Computed values

HSE06 hybrid DFT predicts that Pd substituting for Mg in Mg2Si (space group Fm-3m) (1 in 32) (remark: doubtful: it includes the strain energy of another functional's geometry) has a substitutional energy of 0.44 eV.

DFT-LDA predicts that Se substituting for S (site 1 of 2) in Sc4S3 (space group Cmmm) (1 in 12) (remark: doubtful: it includes the strain energy of another functional's geometry) has a substitutional energy of 1.11 eV.

PBEsol+D3(BJ) predicts that a P substitutional on C (4-fold site) in Al6 C3 N2 (space group R-3m, rhombohedral) (1 in every 12 substituted) (remark: doubtful: it includes the strain energy of another functional's geometry) has a substitutional energy of 1.18 eV.

r2SCAN+D3(BJ)+SOC gives a Cu substitutional on Au (3-fold site) in Al2 Au4 Sr3 (space group C2/m, monoclinic) (1 in every 12 substituted) (remark: doubtful: it includes the strain energy of another functional's geometry) a substitutional energy of 1.46 eV.

MACE-MPA-0 (machine-learned potential) predicts that Zn substituting for B in BaSb2B2O7 (space group R32) (1 in 6) has a substitutional energy of 3.10 eV.

SevenNet-l3i5 (machine-learned potential) gives a Ba substitutional on Nb in Nb1 O1 (space group Pm-3m, cubic) (1 in every 12 substituted) a substitutional energy of 2.67 eV.

r2SCAN meta-GGA predicts that a Se substitutional on N in C1 Hf2 N1 Zr2 (space group Cmmm, orthorhombic) (1 in every 4 substituted) (remark: doubtful) has a substitutional energy of 2.96 eV.

MACE-MPA-0 (machine-learned potential) predicts that a Mg substitutional on Sn (next to 4 Au and 2 Sb) in Au1 Sb2 Sn3 (space group I4/mmm, tetragonal) (1 in every 15 substituted) has a substitutional energy of -0.23 eV.

SevenNet-l3i5 (machine-learned potential) predicts that a Ga substitutional on Zn in As1 Cu1 Zn1 (space group F-43m, cubic) (1 in every 8 substituted) has a substitutional energy of -0.01 eV.

DFT (PBEsol) gives a Cr substitutional on Ag in Ag2 O3 (space group Fdd2, orthorhombic) (1 in every 12 substituted) (remark: doubtful: the cell isn't fully relaxed) a substitutional energy of -4.88 eV.

DFT (PBEsol) gives a Mo substitutional on Nb in C4 Nb1 Ta2 V1 (space group R-3m, rhombohedral) (1 in every 4 substituted) a substitutional energy of 1.29 eV.

r2SCAN+rVV10 gives Co substituting for Fe (next to 1 Al and 13 Fe) in Fe8Al (space group I4/mmm) (1 in 24) (remark: doubtful: it includes the strain energy of another functional's geometry) a substitutional energy of -0.34 eV.

HSE06 hybrid DFT gives a Nb substitutional on Fe (next to 4 Al and 4 Fe) in D03-ordered Fe$_3$Al (1 in every 24 substituted) (remark: doubtful: it includes the strain energy of another functional's geometry) a substitutional energy of 0.02 eV.

r2SCAN+rVV10 gives a Ta substitutional on vanadium in α-Cu$_3$V$_2$O$_8$ (1 in every 4 substituted) (remark: doubtful: it includes the strain energy of another functional's geometry) a substitutional energy of -0.95 eV.

PET-OMAD-S (machine-learned potential) predicts that As substituting for Cd in Cu2CdSnTe4 (space group I-42m) (1 in 4) has a substitutional energy of 1.75 eV.

SevenNet-l3i5 (machine-learned potential) predicts that Ca substituting for Nb in D022 NbAl3 (space group I4/mmm) (1 in 9) has a substitutional energy of 1.66 eV.

MACE-MPA-0 (machine-learned potential) gives Hg substituting for Al (site 2 of 2) in CaAl2O4 (space group P21/m) (1 in 16) a substitutional energy of 9.61 eV.

DFT (PBEsol) gives a P substitutional on Se in Al2 Se4 Te1 (space group I4/m, tetragonal) (1 in every 16 substituted) (remark: doubtful) a substitutional energy of 1.68 eV.

HSE06 hybrid DFT predicts that an As substitutional on Al in Ag1 Al1 O2 (space group P6$_3$/mmc, hexagonal) (1 in every 8 substituted) has a substitutional energy of 7.38 eV.

HSE06 hybrid DFT gives a Cd substitutional on Zn (next to 3 Hf, 8 Ni and 3 Zn) in Hf1 Ni3 Zn2 (space group P-3m1, trigonal) (1 in every 12 substituted) a substitutional energy of 0.67 eV.

HSE06+D3(BJ) predicts that Sb substituting for Pt (site 4 of 4) in Pt4SSe7 (space group P3m1) (1 in 12) (remark: doubtful: it relaxed to a cell whose proportions differ from the given one's by over 8%) has a substitutional energy of 1.27 eV.

PET-OMat-S (machine-learned potential) predicts that Sn substituting for Al in Ag2GaAlSe4 (space group I-4) (1 in 4) has a substitutional energy of 1.79 eV.

DFT-LDA gives a substitutional W dopant (site 2 of 3) in open-framework Si (Si24) (1 in every 36 substituted) (remark: doubtful: it includes the strain energy of another functional's geometry) a substitutional energy of 4.12 eV.

PET-MAD-S 1.6 (machine-learned potential) predicts that Ca substituting for Ba (11-fold site) in Ba2SrIn (space group P1) (1 in 16) has a substitutional energy of 0.15 eV.